First-principles data

r²SCAN+rVV10 run on tin sesquiselenide in Pnma, No. 62 finished: theoretical smallest direct gap = 0.677 eV
HSE06 hybrid DFT run on Pb₆Se₅Te in P3̄m1, No. 164, (101̄0) surface, 7.5 Å film finished: theoretical smallest direct gap = 1.531 eV